Computed values

Within PBEsol on r²SCAN geometries, dissolved Li in TiC (Fm-3m) (rich limits set by the pure elements or spontaneous vacancies, ignoring other compounds) (remark: the same calculation in r2SCAN missed its lab check; this route is in doubt) is found to have a Ti-rich equilibrium activation enthalpy of diffusion via V_Ti, with its most stable site as the zero of energy of 9.22 eV and an equilibrium activation energy Q for diffusion via Ti vacancies in the C-rich limit, measured from its lowest-energy site of 7.88 eV.

Within optB86b-vdW on r²SCAN geometries, solute Cr atoms in TiB2 (P6/mmm) (Δμi ≤ 0 and vacancy E_f ≥ 0 as the only bounds on the rich limits, no limits from other compounds) (remark: the same calculation in r2SCAN missed its lab check; may not be converged with the cell's size; this route is in doubt) is found to have a Ti-rich equilibrium activation enthalpy of diffusion via V_Ti, with its most stable site as the zero of energy of 10.50 eV and an equilibrium activation energy Q for diffusion via Ti vacancies in the B-rich limit, measured from its lowest-energy site of 7.21 eV.

Solute Au atoms in TiSi (Pnma) (Δμi ≤ 0 and vacancy E_f ≥ 0 as the only bounds on the rich limits, no limits from other compounds) was studied in RPBE on r²SCAN geometries (remark: the same calculation in r2SCAN missed its lab check), where its Ti-rich equilibrium activation enthalpy of diffusion via V_Ti, with its most stable site as the zero of energy equals 8.87 eV, its equilibrium activation energy Q for diffusion via Si vacancies in the Ti-rich limit, measured from its lowest-energy site equals 3.84 eV, its equilibrium activation energy Q for diffusion via Ti vacancies in the Si-rich limit, measured from its lowest-energy site equals 4.43 eV and its Si-rich equilibrium activation enthalpy of diffusion via V_Si, with its most stable site as the zero of energy equals 5.32 eV.

Solute Ru atoms in TiSi2 (Cmcm) (Δμi ≤ 0 and vacancy E_f ≥ 0 as the only bounds on the rich limits, no limits from other compounds) was studied in RPBE on r²SCAN geometries (remark: the same calculation in r2SCAN missed its lab check; this route is in doubt), where its Ti-rich equilibrium activation enthalpy of diffusion via V_Ti, with its most stable site as the zero of energy equals 8.69 eV and its equilibrium activation energy Q for diffusion via Ti vacancies in the Si-rich limit, measured from its lowest-energy site equals 5.24 eV.